DFT results

| formula | symmetry | case | functional | remark | result |
|---|---|---|---|---|---|
| bare (0001) face of ruthenium | - | reaction HfCpCl3 → C5H4Cl3Hf* + H* (by C-H scission; HfCpCl3 = trichloro(cyclopentadienyl)hafnium) at a full inhibitor layer of butanethiol (bound by BuSH → C4H9S* + ½ H2; 5.7 per nm²), 1.57 nm² cell, gas at 10 Pa | transition-state theory on rev-vdW-DF2//r2SCAN+rVV10 | not checked against measurements; from a constrained structure, not a true saddle; the final products' energy is unknown; the inhibitors move aside, over an unknown barrier; with estimated vibrations | log10(net TOF / s⁻¹) at 150 °C, without competing reactions -64.1; log10(net TOF / s⁻¹) at 250 °C, without competing reactions -52.2; log10(net TOF / s⁻¹) at 350 °C, without competing reactions -44.1 |
| InGaZnO₄ | P2/m, no. 10 | gallium-vacancy pair (GaZn–VIn), Ga and Zn ordered in rows, charge -1, spin 1/2, on the In site with 6 O at a mean 2.19 Å, about Cs symmetry, nucleus: In with 6 O at 2.11 to 2.29 Å, 3.97 Å from the atom with the most spin, mean of 2 alike | HSE06 | - | NQCC of ¹¹⁵In -136 MHz; asymmetry of the EFG tensor 0.33; net spin within the atom's Voronoi cell 0.000 electrons |
| gaseous NbCl4(OiPr) | - | - | PBE0-D3(BJ) | - | magnitude of the dipole moment 4.78 D; energy of the highest-lying occupied molecular orbital -8.53 eV; calculated ε_LUMO − ε_HOMO 5.39 eV; ZPVE 272.8 kJ mol⁻¹; standard entropy S° at 298 K 489 J/(mol K); strongest IR band position (harmonic) 1047 1/cm |
| two-layer PtS₂ with antiparallel alignment and atomic planes ordered AbC AcB from bottom to top | - | at +4% biaxial strain, sites lettered from the bottom, anions in capitals | r2SCAN+rVV10 | not checked against measurements | highest valence-band energy minus the top-side vacuum energy, at 0.25 of the way from the Γ point to the K point -6.076 eV; layer 1 character of the valence-band maximum (bottom layer = 1) 54 %; layer 2 character of the valence-band maximum (bottom layer = 1) 46 %; CBM with respect to the top-surface vacuum level (at 0.52 of the distance from Γ to M) -4.970 eV; proportion of the conduction-band-edge state localised in layer 1 from the bottom 42 %; proportion of the conduction-band-edge state localised in layer 2 from the bottom 58 % |
| interstitial O in a stack of orthorhombic Hf0.5Zr0.5O2 between TiN(111) electrodes with 5.6 more O per nm² | - | 1.5 Å from the electrode's outer plane at interface 2, 6.3×10¹³ per cm² | LAK | one site in one model; the defect moves or rebonds away from this site; not checked against measurements | defect formation energy at the electrode Fermi level, referenced to O₂ molecules -3.73 eV |
| CC(O)O(ads) → CO₂(ads) + C(ads) on Cu(111) | - | - | optB88-vdW//rev-vdW-DF2 | the same calculation in rev-vdW-DF2 missed its lab check | intrinsic activation energy of the surface step, from the adsorbed reactant 0.75 eV |
| SiO₂(101) (α-cristobalite, 4.9 single silanols/nm²) | - | band of the O-H stretch of OH bonded to Hf and Si (one mode per cell) at the reacting site before the step Hf-O-H* + HfCl4 → Hf-O-HfCl3* + HCl (earlier: HfCl4 binds at O-H and loses Cl as HCl, then H2O replaces the grafted group's Cl with OH, releasing HCl (three times)), 1.6 nm² cell | rev-vdW-DF2 | not checked against measurements | IR band intensity per simulation cell (electric field along the surface normal) 13 km/mol |
| gaseous dichlorodimethylsilane (SiMe2Cl2) | - | Cl atom (bonded to Si; one of 2 alike), isolated molecule | r2SCAN on r2SCAN+rVV10 geometries | - | ground-state Bader charge of Cl -0.77 e; Cl Bader charge (core-hole state, incl. hole charge) 0.03 e |
| •Si≡Si_2Ge defect in the near-interface region of nitrided SiO₂ on Si-lattice-matched strained Si₀.₇₅Ge₀.₂₅(110) | - | 0.6 Å into the Si0.75Ge0.25 from interface 1, total charge 0, reaction: Si• + H2 → Si-H + H | r2SCAN+rVV10 + transition-state theory with a kT/h prefactor | one path at one site in one model; the released atom ends up bonded, not free; the same calculation in HSE06 missed its lab check | decadic logarithm of the forward rate constant in 1/s, corrected for zero-point energy, at 125 °C 2.6; decadic logarithm of the forward rate constant in 1/s, corrected for zero-point energy, at 400 °C 7.0; zero-point-corrected log10 of the reverse reaction rate in s⁻¹ at 125 °C 6.6; zero-point-corrected log10 of the reverse reaction rate in s⁻¹ at 400 °C 9.4 |
| O vacancy decorated with 2 H atoms near the amorphous HfO₂/amorphous In₂O₃ interface | - | 1.0 Å into the amorphous HfO2 from interface 1 | HSE06 | one site in one model | spin-only total magnetic moment of the supercell, charge state +2 0.00 μB |
| reaction Al(Cp)* → Al* + (Cp)* on Al-terminated RuAl(100) | - | - | RPBE//rev-vdW-DF2 | DFT didn't follow the whole path | intrinsic activation energy of the surface step, from the adsorbed reactant 0.58 eV; apparent activation barrier, referenced to the gas-phase reactant 0.16 eV |
| gaseous CdF | - | name: cadmium monofluoride | CCSD(T)//ωB97X-D3(BJ) | not checked against measurements | vertical ionization potential 9.12 eV; adiabatic ionization energy (AIE) 9.03 eV; vertical electron affinity EA_v 2.07 eV; adiabatic electron affinity 2.19 eV; VDE (anion) 2.46 eV |
| 4H-SiC(0001) that is otherwise covered with H | - | reaction H(g) + NH2* → NH* + H2(g) (abstraction by a radical) at a surface Si atom, a neighbouring Si bears H, 0.98 nm² cell | r2SCAN+rVV10 | - | ZPE correction to the reaction energy, separated reactants → separated products -0.10 eV |
| N vacancy near the interface of Si₃N₄ on the polar faces of Al₀.₂₅Ga₀.₇₅N | - | 5.3 Å into the amorphous Si3N4 from interface 2, the N face, (000-1), of Al0.25Ga0.75N against Si3N4, at a site bonded to 3 Si | HSE06 | one site in one model; a metastable level; includes a wider rearrangement of the stack; this method missed its lab check; includes rebonding | vertical transition level relative to the valence band maximum of Al₀.₂₅Ga₀.₇₅N, q = +2 → +1 4.05 eV; reorganization energy in the final charge state, q = +2 → +1 2.23 eV; vertical transition level relative to the valence band maximum of Al₀.₂₅Ga₀.₇₅N, q = +1 → +2 0.54 eV; reorganization energy in the final charge state, q = +1 → +2 1.29 eV; mass-weighted structural difference between the equilibrium geometries in charge states +2 and +1 7.5 amu^½ Å |
| the Σ83 (735)[11-2] symmetric tilt grain boundary in fcc Al | - | - | PBEsol + Landauer transport | the same calculation in r2SCAN missed its lab check | resistance–area product (RA) 0.350 fΩ m²; R̄ 34.1 %; Landauer conductance per unit area 0.9722 ×10¹⁵ S/m² |
| reaction TaH2Cp2* → TaHCp2* + H* on Si-terminated TaSi2(10-12) | - | - | rev-vdW-DF2 | the barrier may be too low, as DFT didn't follow the whole path; the barrier may be far too high, as the path may not begin at the reactant's lowest pose | Ta–H distance in the transition state, breaking bond 2.74 Å; magnitude of the TS imaginary frequency with the slab atoms held fixed 526 1/cm; net Bader charge of the adsorbate at the transition state 0.10 e; ZPE correction to Ea,fwd -0.06 eV |